DFT results

| Compound | Space group | Case | Method | Remark | Result | experimental value |
|---|---|---|---|---|---|---|
| Hf4Nb | P-3m1 | at 1 GPa | DFT-PBE | - | density of states within about 0.2 eV of the Fermi energy 0.864 states/eV per atom | - |
| MgLaLuO4 | I4mm | - | DFT-PBE | - | cell volume per atom 12.9 Å3/atom | - |
| lanthanum yttrium oxide (LaYO3) | P3m1 | -3.6% biaxial strain in the (11-20) plane, other dimensions held | DFT-PBE | - | lowest ω_opt(Γ) (< 0 if imaginary) 126.8 cm-1; mean clamped-ion dielectric constant 4.697; isotropically averaged refractive index n(λ → ∞) 2.167 | - |
| In2O3 | Pnma | - | SevenNet-0 (machine-learned potential) | - | energy per atom referenced to the Pbca structure 168.2 meV/atom | - |
| GeSnSe4 | - | two-dimensional crystal, +3.2% biaxial strain in its plane | DFT-PBE | - | VBM depth below vacuum 6.09 eV | - |
| Bi3InSeTe5 | Cm | - | DFT-PBEsol | doubtful: the gap is so narrow that the bands may be inverted | CBM effective mass 0.15 m_e | - |
| CdMgCl4 | - | two-dimensional crystal, +0.8% biaxial strain in its plane | DFT-PBE | - | VBM depth below vacuum 7.98 eV | - |
| Hf2CoNi3Si4 | C222 | -2% uniaxial strain along [100] | DFT-PBEsol | - | density of states within about 0.2 eV of the Fermi energy 0.574 states/eV per atom; spin polarisation in the vicinity of the Fermi level 8.13 %; largest single-site spin moment (m_max) 0.378 μ_B; energy relative to the unstrained structure 3.939 meV/atom; axial stress under uniaxial loading (tensile positive) -4.842 GPa | - |
| hexagonal sodium phosphide | - | - | rVV10 | doubtful: it includes the strain energy of another functional's geometry | formation enthalpy -0.40 eV atom⁻¹ | formation enthalpy = -32 kcal/mol (Na3As type) |
| HfSnS4 | P3m1 | - | LDA+SOC | - | orientationally averaged effective hole mass (harmonic average) 0.356 m_e | - |
| GeSc4Te7 | P-3m1 | - | rev-vdW-DF2 | doubtful | lattice parameter c 23.75 Å | - |
| FeNi2 | I4/mmm | - | DFT-PBE | - | a-axis length 2.514 Å; lattice parameter c 10.59 Å; calculated density 8.598 g/cm³; mean nearest-neighbour (NN) spacing 2.503 Å | FeNi2 (awaruite, Pm-3m): density = 8.1 g/cm³ (natural mineral, specific gravity, minor Co, S and SiO2) |